DFT results

r²SCAN+rVV10 predicts that the (100) facet of C7H12Li2O11S (space group P-1) (outermost layer half a layer of H, subsurface half a layer of H4O4, H, HO, 2 C, half a layer of H and O, from the bulk band edges) has an EA of 2.9 eV.
HSE06 gives a Ti monovacancy (V_Ti) in Ba2TiS4 (space group P21/m) a trap level E_t − E_v (2+/0) of 1.41 eV, a trap depth E_c − E_t (2+/0) of 1.89 eV, a trap level E_t − E_v (0/2−) of 2.01 eV, a trap depth E_c − E_t (0/2−) of 1.29 eV, a trap level E_t − E_v (2−/4−) of 3.20 eV and a trap depth E_c − E_t (2−/4−) of 0.11 eV.
r2SCAN gives the (11-20) facet of β-BBO (BaB2O4) (outermost layer O, subsurface O and 2 Ba, from the bulk band edges) an ionization potential (IP) of 5.8 eV.
r2SCAN gives GaMo4S8 (space group R3m) an E_f of -0.9 eV atom⁻¹.
r²SCAN with HSE06 band edges gives antisite Ca on the Hf sublattice (Ca_Hf) in orthorhombic perovskite CaHfS3 (remark: further charges may be stable) a zero-phonon line (ZPL) for electron capture at q = -1 of 1.96 eV, a reorganization energy for electron capture by the q = -1 defect of 0.69 eV, a mean energy of the phonons coupled to electron capture by a center of charge -1 of 28 meV, a lower bound to the Huang-Rhys S factor for electron capture at a centre in charge state -1 of 25.1, a classical nonradiative multiphonon (NMP) barrier for electron capture in charge state -1 of 0.58 eV and a photoluminescence peak energy for radiative recombination of a conduction-band electron with the defect in charge state -1 of 1.27 eV.
r2SCAN gives the (100) surface of YRuO3 (space group Pnma) (ending in 2 O over Y) an atom-projected moment m of the Ru atoms closest to the surface of 1.46 Bohr magnetons.
r²SCAN with HSE06 band edges gives a Cl dopant on an O site (Cl_O) in theta-Al2O3 (space group C2/m) (4i site at (0.16, 0, 0.61)) (remark: further charges may be stable) a number of unpaired electrons in the +1 charge state of 0.00 and a number of unpaired electrons in the 0 charge state of 1.
r2SCAN predicts that a dilute Sc dopant on a W site (Sc_W) in W2C (space group Pbcn) has an enthalpy of solution at saturation of -0.30 eV and a relaxation volume ΔV_rel of 2.9 Å³ per solute atom.